First-principles data

| compound | space group | functional | result |
|---|---|---|---|
| Mg2IrPd | Fm-3m | DFT (r2SCAN) | unscreened plasma energy of free electrons 6.54 eV; lowest plasmon 15.45 eV; plasmonic quality −ε1/ε2 at 633 nm 0.69; sunlight absorbed by an opaque piece 31 %; daylight through a 10 nm film 29 %; mean interband ε2 from 800 to 2500 nm 27 |
| La₆Au₂N | #14 | DFT (r2SCAN) | resistivity times mean free path along worst axis 41.4 ×10⁻¹⁶ Ω m²; spin polarisation of current -7 % |
| Mg₄Pd₃ | #148 | DFT (r2SCAN) | reflectance (450 nm) 47 %; reflectance (550 nm) 66 %; reflectance (633 nm) 80 %; reflectance (650 nm) 83 % |
| CeZnAsN | R-3m | DFT (r2SCAN) | bulk modulus 94 GPa |
| Li₂Ba₂SbAs | #187 | r²SCAN+rVV10 | distance to the next valence band 0.00 eV |
| Mg₂Zr₂CuAgAu₂ | #115 | DFT (r2SCAN) | states at Fermi level with spin-orbit coupling 0.43 per eV per atom |
| Zr₂Pt₉Cu | #123 | DFT (r2SCAN) | electrons per atom (filled shells, Zr 4d) 2.9; band centre from the Fermi level (filled shells, Zr 4d) -3.74 eV; electrons per atom (filled shells, Pt 5d) 8.9; band centre from the Fermi level (filled shells, Pt 5d) -3.51 eV; electrons per atom (filled shells, Cu 3d) 9.8; band centre from the Fermi level (filled shells, Cu 3d) -1.97 eV |
| Zr₂Ni₂Ga | #127 | DFT (r2SCAN) | bulk modulus 147 GPa |